| Formula | Space group | Case | Functional | Remark | Most negative stable charge state [e] |
|---|---|---|---|---|---|
| HfO2 | Pca21 | Ta on Hf's site | HSE06 | some electrons of Ta_Hf(-5) may be the host's own; Ta_Hf(-5) may not be converged; shallow levels aren't counted | -5 |
| monoclinic zirconium dioxide | P2_1/c | tantalum–lanthanum complex (TaZr–LaZr) | HSE06 | shallow levels aren't counted | -1 |